Computed values

Ba2Sr2Au2O in I4/mmm; GGA-PBEsol (remark: doubtful: the cell and its end members may not have kept one structure); ΔH_mix relative to Ba4Au2O (I4/mmm) and Sr4Au2O (I4/mmm) 64.73 meV per atom
(10-10) Mg3La3PdIn2 surface in P-62m, 13.2 Å film; GGA-PBEsol; electron work function 3.08 eV
InGa2PAs2 in P3m1, neutral native gallium interstitial, 36-atom cell, from the pure elements; HSE06 hybrid DFT (remark: doubtful); defect formation energy 2.74 eV
TiPtNiZn in I-4m2, Ta substituting for Ti, 1 in 8; r2SCAN+SOC (remark: doubtful: it includes the strain energy of another functional's geometry); ΔE_sub 1.07 eV
(11-20) TaVMoC2 surface in R3m, 6.0 Å film; r2SCAN+SOC; E_surf 3.21 J/m2
KTlCdSnTe4 in I222; r2SCAN meta-GGA; theoretical Eg (direct) 1.511 eV
(010) Cu2HgSiSSe3 surface in Cm, 4.0 Å film; MS-PBEl (remark: doubtful: it includes the strain energy of another functional's geometry); E_surf 0.20 J/m2
CrFe3Sb4 in P-3m1, indium dopant on an antimony site (next to 3 Cr and 3 Fe), 1 in 16; r2SCAN meta-GGA (remark: doubtful: the run may have ended in a false, metastable or unconverged electronic or spin state); density of electronic states g(E) within roughly 0.4 eV on either side of the Fermi level 0.642 states/eV per atom; spin polarisation of the electronic states near the Fermi level -14.32 %; total magnetic moment per cell 30.52 μB; maximum atom-resolved spin moment 3.324 μB